LDA gives a neutral As vacancy in InAl3P3As [Cm] (48-atom cell) (remark: doubtful: the moment doesn't fit the electron count, so bands are partly filled on this k-mesh) a total magnetic moment per cell of 0.745 Bohr magnetons and a maximum local spin moment of 0.179 Bohr magnetons. SevenNet-0 (machine-learned potential) predicts that orthorhombic HfZr₅MnZn₅ [No. 44] has a formation energy from the elements of -0.23 eV atom⁻¹. BEEF-vdW predicts that a neutral Vac(Ni) center in tetragonal MnFe₄Co₂Ni [No. 139] (32-atom cell, from the pure elements) (remark: doubtful: it includes the strain energy of another functional's geometry) has an E_form of 1.48 eV. PET-OMAD-S (machine-learned potential) predicts that orthorhombic ordered Na₀.₅Li₀.₅BC [No. 25] has a K0 of 137 GPa. r2SCAN predicts that Cs3RbKNaAs2 [P3m1] has a formation energy from the elements of -0.44 eV atom⁻¹. r2SCAN+D3(BJ) predicts that a Si(Ga) center (3-fold site) in monoclinic GaB₃N₂P₂ [No. 8] (1 in 4) has a mean distance between the dopant and its 3 nearest neighbours of 1.810 Å and a change in cell volume per atom of -0.979 %. HSE06 predicts that Ga substituting for B in CsB2TaO6 [Pmn21] (12.5% Ga) has a calculated largest energy gap near the Fermi level of 5.532 eV and a calculated occupied-unoccupied gap of 5.532 eV. HSE06 predicts that the (010) facet of monoclinic TlInF₃ [No. 12] (8.7 Å film) has an IP of 6.04 eV. HSE06 gives a Ga(Ir) center in rhombohedral Ca₄IrO₆ [No. 167] (1 in 4) a calculated largest energy gap near the Fermi level of 1.889 eV, a calculated occupied-unoccupied gap of 0.276 eV, a total magnetic moment per cell of 4 Bohr magnetons and a maximum local spin moment of 0.939 Bohr magnetons. HSE06 gives the (110) facet of orthorhombic MoPt₂Ge₃ [No. 26] (10.1 Å film) a calculated E_gap of 0.00 eV. HSE06 predicts that triclinic ordered YAgSTe₀.₅Se₀.₅ [No. 1] (remark: doubtful: it includes the strain energy of another functional's geometry) has an energy of mixing ΔE_mix (reference states: YAgSSe and YAgSTe, both in space group P21) of 5.450 meV atom⁻¹. r2SCAN+rVV10 predicts that Ni substituting for Cu in CuBS2 [I-42d] (1 in 8) has a substitution energy of 0.25 eV.